{"compound": "Ge2ZrTiO6", "space_group": "P4mm", "method": "DFT-LDA", "E_form [eV atom⁻¹]": -2.54}
{"compound": "zinc-blende MnN", "method": "DFT (PBEsol)", "remark": "doubtful", "density of states N(E) averaged over approximately EF ± 0.2 eV [states/eV per atom]": 0.618}
{"compound": "MgZn3O4", "space_group": "Cm", "system": "-1.2% biaxial strain in the (100) plane", "method": "DFT (PBEsol)", "cell volume per atom [Å³ per atom]": 11.7}
{"compound": "CrMoC2", "space_group": "P63/mmc", "system": "(0001) biaxial strain, ε = -2%", "method": "DFT (PBEsol)", "strain perpendicular to the (0001) plane [%]": 1.062}
{"compound": "Mo3ZrS8", "space_group": "Pmm2", "system": "+2.4% biaxial strain parallel to (010), zero out-of-plane strain", "method": "rev-vdW-DF2", "remark": "doubtful: the average over energy may be far from the value at the Fermi level itself, and can even change the other way", "density of states N(E) averaged over approximately EF ± 0.4 eV [states/eV per atom]": 0.313}
{"compound": "Ni2Pt3MnPd2", "space_group": "Cmmm", "method": "DFT (PBEsol)", "E_form [eV atom⁻¹]": -0.10}
{"compound": "KInTe2", "space_group": "I4/mcm", "system": "on the lattice of TlInTe2", "method": "DFT (PBEsol)", "remark": "doubtful", "static dielectric constant": 12.4}
{"compound": "Al3NbHfC4", "space_group": "P-6m2", "method": "PET-OMat-S (machine-learned potential)", "arithmetic mean of the Voigt and Reuss shear moduli [GPa]": 140.9, "Young's modulus E in the Hill approximation [GPa]": 340.9, "second-order elastic constant C11 [GPa]": 394.1, "second-order elastic constant C12 [GPa]": 127.3, "second-order elastic constant C13 [GPa]": 101.3, "second-order elastic constant C33 [GPa]": 325.6}